Computed values

r²SCAN+rVV10 with HSE06 band edges gives 1L MoS2 in contact with Au (111) (remark: this method failed a lab check: a barrier's change between two contacts, against spectra) an electron Schottky barrier of 0.565 eV and a hole Schottky barrier of 1.51 eV.